Calculated properties

Calculations on calcium iodide (Pnnm, orthorhombic) (+1.6% uniaxial strain along [010], other dimensions held) with DFT (r2SCAN) yield a strain energy of 0.993 meV per atom and a tension-positive uniaxial stress of 0.471 GPa. Calculations on Pb2OFCl (Cmme, orthorhombic) (+1.6% biaxial strain in the (001) plane) with MACE-MPA-0 (machine-learned potential) yield a strain energy of 2.127 meV per atom and a mean in-plane normal stress in the tension-positive convention of 0.923 GPa. Calculations on InGa2AlP4 (Cm, monoclinic) (+2% biaxial strain in the (010) plane, other dimensions held) with PET-MAD-S 1.6 (machine-learned potential) yield a strain energy of 9.459 meV per atom and a mean in-plane normal stress in the tension-positive convention of 3.376 GPa. Calculations on ordered Ni2Ge0.5Si0.5 (Pmn21, orthorhombic) (+1% uniaxial strain along [010]) with PET-MAD-S 1.6 (machine-learned potential) yield a strain energy of 0.326 meV per atom and a tension-positive uniaxial stress of 0.925 GPa. Calculations on open-framework Si (Si24) (Cmcm) (-3.6% uniaxial strain along [010], other dimensions held) with MACE-MPA-0 (machine-learned potential) yield a strain energy of 15.36 meV per atom and a tension-positive uniaxial stress of -6.319 GPa. With MACE-MPA-0 (machine-learned potential), we obtain for Mg6O5S (P2/m, monoclinic) (-1.5% uniaxial strain along [010]) a strain energy of 1.585 meV per atom and a tension-positive uniaxial stress of -3.131 GPa. Calculations on 24R-SiC (R3m) (+0.8% biaxial strain in the (10-10) plane) with PET-MAD-S 1.6 (machine-learned potential) yield a strain energy of 1.953 meV per atom and a mean in-plane normal stress in the tension-positive convention of 3.841 GPa. Calculations on ordered Cd0.8Hg0.2Se (I-4m2, tetragonal) (+3% biaxial strain in the (100) plane) with CHGNet 0.3.0 (machine-learned potential) yield a strain energy of 5.432 meV per atom and a mean in-plane normal stress in the tension-positive convention of 0.850 GPa. With PET-OMat-S (machine-learned potential), we obtain for MnFeCo2Ni4 (Pmm2, orthorhombic) (+0.5% uniaxial strain along [001]) a strain energy of 0.111 meV per atom and a tension-positive uniaxial stress of 0.640 GPa. With PBE+D3(BJ), we obtain for Ga4Te2SeS (P3m1, trigonal) (-2.4% uniaxial strain along [11-20]) a strain energy of 3.837 meV per atom and a tension-positive uniaxial stress of -1.921 GPa. With PET-OMAD-S (machine-learned potential), we obtain for cadmium antimonide (Pbca, orthorhombic) (+1.5% biaxial strain in the (001) plane, other dimensions held) a strain energy of 4.199 meV per atom and a mean in-plane normal stress in the tension-positive convention of 1.524 GPa. With MACE-MPA-0 (machine-learned potential), we obtain for La3Si2N3O4 (Immm, orthorhombic) (+0.75% biaxial strain in the (001) plane) a strain energy of 1.231 meV per atom and a mean in-plane normal stress in the tension-positive convention of 2.140 GPa. With DFT (PBEsol), we obtain for monoclinic copper germanium sulfide (Cc, monoclinic) (+2% biaxial strain in the (001) plane, other dimensions held) a strain energy of 8.294 meV per atom and a mean in-plane normal stress in the tension-positive convention of 3.745 GPa. Calculations on TbAl4 (Imma, orthorhombic) (-1% biaxial strain in the (001) plane) with MACE-MPA-0 (machine-learned potential) yield a strain energy of 1.755 meV per atom and a mean in-plane normal stress in the tension-positive convention of -1.498 GPa. Calculations on ordered Zr0.5Ti0.5O2 (I-4m2, tetragonal) (-1% biaxial strain in the (001) plane) with PET-MAD-S 1.6 (machine-learned potential) yield a strain energy of 2.121 meV per atom and a mean in-plane normal stress in the tension-positive convention of -2.637 GPa. With PET-OMat-S+D3(BJ) (machine-learned potential), we obtain for Al4Te2SeS (P3m1, trigonal) (-1.6% biaxial strain in the (0001) plane) a strain energy of 4.174 meV per atom and a mean in-plane normal stress in the tension-positive convention of -1.603 GPa.